La3CuSnSe7 (P63): calculated and measured properties

Lattice constant a: measured: 10.721 Å (hexagonal) | calculated: HSE06 10.77 Å; r²SCAN 10.77 Å
Density: measured: 6.1208 g/cm³ (hexagonal, calculated from X-ray cell) | calculated: r2SCAN+rVV10 6.09 g/cm³; HSE06 6.018 g/cm³; r²SCAN 5.973 g/cm³
Lattice constant c: measured: 6.277 Å (hexagonal) | calculated: HSE06 6.326 Å; r²SCAN 6.371 Å